Within DFT-PBEsol, the (11-20) facet of NdKTe2 [R-3m] (4.6-Å-thick slab) is found to have a magnetic moment per atom of 0.8 μB/atom.
rhenium nitride tetrachloride [I4] was studied in hybrid DFT (HSE06) (remark: doubtful), where its theoretical largest Eg near the Fermi energy equals 1.803 eV.
Within DFT-PBE, the As_O defect in copper(II) oxide [P4_2/mmc] (1-in-16 replacement) is found to have a density of states within about 0.4 eV of the Fermi energy of 0.489 states/eV per atom.
Within DFT-PBE, the (001) surface of rutile GeO2 [P42/mnm] (4.4 Å film) is found to have an ionisation energy of 6.9 eV.
The Ge_Si defect (site 1 of 2) in PdPtSi2 [P2_1/m] (at a (010) biaxial strain of -3% (ordered structure's axes), site fraction 1/16) was studied in DFT-PBEsol, where its density of states within about 0.4 eV of the Fermi energy equals 0.230 states/eV per atom.
ordered LiTa0.5Nb0.5O3 [R3] was studied in DFT-PBE, where its theoretical VBM–CBM gap equals 3.5 eV.
The Al_Ca× defect in cubic Laves phase Al2Ca (Al-rich limit, 24-atom supercell) was studied in DFT (r2SCAN), where its defect formation enthalpy ΔHf equals 0.9 eV.
Within DFT (LDA), the (101) facet of bismuth oxyselenide [I4/mmm] (3.7-Å-thick slab) is found to have a theoretical minimum vertical band gap of 1.913 eV.
Within MACE-MPA-0+D3(BJ) (machine-learned potential), NbBiK2O6 [Fm-3m] is found to have a mean atomic volume of 14 Å^3/atom.
Within DFT-PBE, the In_Au× defect (next to 3 Ag, 6 Au and 2 In) in InAgAu3 [P3m1] (30-site supercell, all Δμ = 0 relative to the elemental phases) is found to have a defect formation enthalpy ΔHf of 0.0 eV.
Within DFT (r2SCAN), the (110) facet of CsCl-type MnNi (4.1-Å-thick slab) is found to have a density of states within about 0.2 eV of the Fermi energy of 0.479 states/eV per atom, a spin polarization P close to the Fermi level of -32.37 % and a maximum spin magnetic moment on a single atom of 3.931 μB.
Within WC, the (11-20) surface of InAlNSb [P3m1] (5.8 Å film) (remark: doubtful) is found to have a density of states within about 0.2 eV of the Fermi energy of 0.097 states/eV per atom.
WSSe [P-6m2] was studied in DFT (LDA), where its mean atomic volume equals 18 Å^3/atom.
Within DFT (r2SCAN), ordered Sn0.25Ge0.75O2 [P2] is found to have a length of lattice vector a of 4.434 Å, a unit-cell parameter b of 5.432 Å and a c-axis length of 4.903 Å.
Within MACE-MPA-0 (machine-learned potential), ordered Si0.25Ge0.75 [Cm] is found to have a ΔE_mix vs. C2/m Si and C2/m Ge of 2.424 meV atom⁻¹.
Within PET-OMAD-S (machine-learned potential), the V_Sb× defect (5-fold site) in CsSb2Se4 [P-1] (28-site supercell, all Δμ = 0 relative to the elemental phases) is found to have a defect formation enthalpy ΔHf of 1.7 eV.
Within r²SCAN+SOC, the In_Au defect in Sn3CuAu2 [R-3c] (12.5% In substitution) is found to have a density of states within about 0.4 eV of the Fermi energy of 0.344 states/eV per atom.
Within PBE+D3(BJ), TiPBr [Pmmn] (remark: without LO-TO splitting) is found to have a highest phonon wavenumber at q = 0 (without LO–TO splitting) of 372 cm⁻¹.
Within DFT-PBEsol, a sheet of WMoTe4 [Pmma] (1 layer) is found to have an electron affinity (EA) of 3.7 eV.
The (10-10) facet of gallium(III) nitride (5.5-Å-thick slab) was studied in PET-OMAD-S (machine-learned potential), where its E_surf equals 1.6 J m-2.
The In_Sn defect in Sn2Au7Cs4 [R-3m] (1-in-4 replacement) was studied in DFT (r2SCAN), where its density of states within about 0.4 eV of the Fermi energy equals 0.235 states/eV per atom.
The P_Ge defect in Si4Ge3C [P-43m] (1-in-24 replacement) was studied in DFT (LDA), where its length of lattice vector a equals 5.187 Å, its average distance from the impurity site to the 4 nearest atoms equals 2.308 Å and its relative change in volume per atom equals -0.381 %.
ordered TiGa0.5Al0.5 [Pmmm] was studied in PW91, where its density of states within about 0.4 eV of the Fermi energy equals 0.822 states/eV per atom.
The (010) facet of ordered Hf0.5Zr0.5O2 [Pc] (5.2-Å-thick slab) was studied in DFT (LDA) (remark: doubtful: the cells may differ in a second way, such as a distortion that only some of them made, so their differences needn't come from the stated change), where its ionisation energy equals 7.6 eV.